First-principles data

Task: estimate the r2SCAN ΔSCF on r2SCAN+rVV10 geometries result for a C atom (in CH3O; bonded to 3 H and O) of the adsorbed product of the step MeOH → OMe* + H* (MeOH dissociates at a bond to H) on p(2×2) asymmetric-dimer reconstruction of clean Ge(100) (adsorbate coverage of 0.78 per nm²) (remark: not checked against measurements; the product may have lower forms).
Answer: C 1s ΔBE vs. C bonded to 3 H and O in MeOH gas -1.88 eV, initial-state part of the C 1s shift (relative to C bonded to 3 H and O in gaseous MeOH) 0.37 eV and final-state (screening) part of the C 1s shift (relative to C bonded to 3 H and O in gaseous MeOH) -2.25 eV

Q: What does RPBE give for In at the Rh(111)/β-Si3N4(0001) coincidence interface (interfacial solute density of one atom per 1.56 nm², 25:3 surface cells in coincidence at 30°, Si3N4 side strained by 2% and 2%) (remark: the same calculation in r2SCAN missed its lab check; an idealized interface, with no sites tried inside the Si3N4; the fracture surfaces are metastable; includes a transfer of charge that parted faces wouldn't have)?
A: The Rice-Wang embrittlement energy per solute atom, signed negative for embrittlers and positive for cohesion enhancers, solute ending up on the Si3N4 fracture surface is 0.63 eV.

Task: estimate the r2SCAN result for an O atom (bonded to 4 In; 3.15 Å from the defect) at an O vacancy holding two H (charge +2; as one H on metal and a hydroxyl; the missing O was bonded to 1 In and 2 Zn; nearest metals Zn at 1.7 Å, In at 2.1 Å, Zn at 2.5 Å, In at 3.4 Å and In at 3.5 Å) in a-InZnO (In:Zn = 2:1) (remark: not checked against measurements; a learned potential made the glass; without the cell's charged background, about 0.2 eV higher per unit of positive charge; with the core hole its sign may differ).
Answer: O 1s BE shift (initial state only) vs. mean O BE of the defect-free film 0.51 eV and O 1s BE shift (initial state only, same atom, defective minus pristine) -0.06 eV

Q: What does RPBE//r2SCAN+rVV10 give for the etch step (*N)2Si(OH)2 + H2O(g) → (*N)Si(OH)3 + *NH (H2O breaking the Si-N back bond, with a neighbouring group of the surface as the proton's relay; once the site has reacted with 1 H2O) on β-Si3N4(10-10) with 4.5 NH2 and 4.5 NH per nm² (1.32 nm² cell) (remark: r2SCAN+rVV10 missed its lab check on barriers)?
A: The Ea (from the adsorbed state) is 1.93 eV, the ΔETS vs. isolated reactants is 1.67 eV and the Ea,rev is 1.49 eV.